First-principles data

wurtzite BeS (P63mc, #186), biaxial ε_∥ = +1.5%, (11-20) plane by PBEsol → theoretical band gap E_g 3.39 eV; vs experiment: unstrained BeS (F-43m): band gap 5.5 eV